{"formula": "monoclinic Ga4Dy3Sm2", "sg": "P2_1/c, #14", "xc": "r²SCAN", "r2SCAN London penetration depth λ_L in the clean limit, including any SOC correction [nm]": 155, "ξ_clean (r²SCAN, incl. spin-orbit coupling correction, if any) [nm]": 193, "r2SCAN λ⟨ω²⟩ with spin-orbit correction where applied [meV²]": 74, "logarithmic average phonon frequency ω_log in r2SCAN, including any spin-orbit correction [meV]": 10.1}
{"formula": "Dy5As4S", "sg": "I4/m", "xc": "r²SCAN", "remark": "4f levels left out", "calculated band gap E_g [eV]": 0.00}